Calculated properties

1. TiMn2S6 (C2/m), under 4 GPa pressure: r²SCAN+rVV10 net moment 0.66 μB per atom
2. MgCo2AsP (I4mm): MACE-MPA-0 (machine-learned potential) elastic constant C44 13.25 GPa, Poisson's ratio (Hill average) 0.402, longitudinal speed of sound in a polycrystal 5.125 km/s, transverse speed of sound in a polycrystal 2.074 km/s, elastic Debye temperature 290.6 K